DFT results

Compound, Space group, Case, Functional, Remark, γ_surf [J/m²]
monoclinic Ca4SnSe4S (101) surface, "C2/m, monoclinic", -, r2SCAN meta-GGA, -, 0.39
monoclinic ordered Mg0.8Zn0.2S (11-4) surface, "P2/m, monoclinic", -, r2SCAN+rVV10, -, 0.67
triclinic PdRuIr2Te8 (010) surface, "P-1, triclinic", -, r2SCAN+rVV10, -, 0.70
Ba2PdHfO6, Fm-3m, (100) surface, r2SCAN+rVV10, may be polar, 1.51
tetragonal Ba3Ca4H12BrCl (107) surface, "I4mm, tetragonal", -, r2SCAN meta-GGA, -, 0.35
orthorhombic Zr2IrAu2In (100) surface, "Amm2, orthorhombic", -, DFT-LDA, -, 1.05
hexagonal ErPt2Ga (11-20) surface, "P63/mmc, hexagonal", -, r2SCAN meta-GGA, -, 1.46
orthorhombic LiThCu4 (100) surface, "Cmmm, orthorhombic", -, r2SCAN meta-GGA, perhaps lowered by a distortion, 1.30
SrAuAl, P-6m2, (11-22) surface, r2SCAN meta-GGA, -, 0.78
CaHf31C16N16, R3m, (10-11) surface, r2SCAN meta-GGA, -, 1.65
tetragonal LaZnPO (102) surface, "P4/nmm, tetragonal", -, r2SCAN+rVV10, -, 0.89
triclinic Sr7Sn23Sb2O32 (010) surface, "P1, triclinic", -, r2SCAN meta-GGA, -, 0.32
tetragonal ZrCuH (113) surface, "P4/nmm, tetragonal", -, r2SCAN meta-GGA, -, 2.00
orthorhombic ScHf2N (201) surface, "C2221, orthorhombic", -, r2SCAN meta-GGA, -, 1.86
orthorhombic Hf2Ru5Ga2 (191) surface, "Cmcm, orthorhombic", -, r2SCAN meta-GGA, -, 2.17
Sc5Zr2Ta3Os10, C2/m, (211) surface, r2SCAN meta-GGA, -, 3.02